First-principles data

At the r2SCAN on r2SCAN+rVV10 geometries level, a surface Ru atom (bonded to H and 9 Ru, and to C and B of the adsorbate; 0.1 Å above the adsorbate-free surface's top heavy atom; one of 3 alike) beside intact adsorbed BMe3 on uncovered (0001) face of ruthenium (coverage 0.99 per nm²) shows a Bader effective charge of ruthenium in the ground state of 0.05 e and a final-state Bader charge of Ru, including the core-hole charge of -0.23 e.